First-principles data

| compound | symmetry | system | theory | remark | result |
|---|---|---|---|---|---|
| rutile stannic oxide | No. 136 | niobium–zinc defect pair (NbSn–ZnSn), charge +1, spin 1, about C1 symmetry, nucleus: Sn with 6 O at 2.03 to 2.08 Å, 4.7 Å from the atom with the most spin | DD-PBE0 on HSE06 geometries | the isotropic part lacks core polarization | isotropic component of the tin-119 hyperfine tensor 11.2 MHz; anisotropic ¹¹⁹Sn hyperfine coupling constant b (A∥ = a + 2b) 0.19 MHz |
| hydroxylated wz-ZnO(0001) with 5.6 bridging OH per nm² | - | reaction O-SnMe(NMe2)2* + H2O → O-SnMe(NMe2)(OH)* + HNMe2 (co-reactant's ligand exchange; following O-H* + SnMe(NMe2)3 → O-SnMe(NMe2)2* + HNMe2; the grafted Sn is bonded to one O and one OH of the surface), 1.08 nm² simulation cell | RPBE//r2SCAN+rVV10 | r2SCAN+rVV10 missed its lab check on barriers; a barrierless path may exist; a higher saddle may lie on the way; the polar slab has an unscreened field; the reference surface relaxed to a lower form; the surface rearranged as it relaxed | activation energy referenced to an intermediate 1.30 eV; ΔE‡ measured from the infinitely separated reactants -0.18 eV; Ea,rev (from an intermediate) 0.83 eV |
| oxygen interstitial near the heterointerface of an amorphous ZrO2 film on amorphous SiO2 | - | 0.6 Å from interface 1 in a-ZrO2, bonded to 2 O for q = +2 and to 2 Si + 1 Zr for q = -2, EF at the VBM of a-ZrO2, relative to O2 molecules | HSE06 | one site in one model; includes a wider rearrangement of the stack; the defect moves or rebonds away from this site; not converged with the cell's size; an unsure charge correction; its depth differs with its charge; not checked against measurements | ΔHf (q = -2) 4.00 eV |
| alpha-aluminium oxide | No. 167 | carbon–magnesium defect pair (CO–MgAl), most stable configuration of each charge state | DD-r2SCAN | the supercell may bias an open shell's anisotropy; not checked against measurements | lowest eigenvalue of the elastic dipole tensor in charge state 0 (positive for lattice expansion) 8.1 eV; intermediate principal elastic dipole component, charge 0 (sign convention: positive = expansive) 14.8 eV; P1 in the 0 charge state (elastic dipole principal values ordered P1 ≥ P2 ≥ P3, positive for dilatation of the crystal) 25.3 eV |
| the reactant complex of the gas-phase protolysis Ir(hfac)(CO)2 + HCOOH → Ir(HCOO)(CO)2 + Hhfac | - | singlet; Hhfac: hexafluoroacetylacetone (enol), hfac: hexafluoroacetylacetonate | ωB97X-D3(BJ) | - | separation of the hydrogen and oxygen atoms between which the reaction forms a bond 1.56 Å; Mayer bond order of the new H–O bond made by the reaction 0.17 |
| Ga replacing Hf near the interface of an amorphous HfO2 layer on amorphous InGaZn4O7 | - | distance to interface 2 = 0.4 Å, in a-HfO2, O coordination number 7 | HISS | one site in one model; involves a charge at which the stack's own anions bond to each other; the same calculation in HSE06 missed its lab check | thermodynamic charge-state transition energy (+1/-1) measured from the valence band top of amorphous InGaZn4O7 2.05 eV |
| pseudomorphic Si0.5Ge0.5 on Si(001) | - | Ge atom (bonded to 3 Si at 2.41 to 2.65 Å and 1 Ge at 2.45 Å; 2.1 Å from the defect's centre; 0.9 Å into the Si0.5Ge0.5 from the interface) at a Ge vacancy (charge -2; 2.1 Å into the Si0.5Ge0.5 from the interface) in a stack | HSE06 ΔSCF | atoms' shifts narrowly missed their lab check; one small model of the interface | EB(Ge 2p) − ⟨EB⟩(Ge 2p inside defect-free Si0.5Ge0.5) -0.86 eV |
| Al(Me-amd)Cl2 adsorbed on Al-terminated θ-CuAl2(001) | - | Me-amd: N,N'-dimethylacetamidinate | rev-vdW-DF2 | this method missed its lab check on binding energies | harmonic Gibbs free energy of adsorption at 10 Pa and 300 °C 0.14 eV |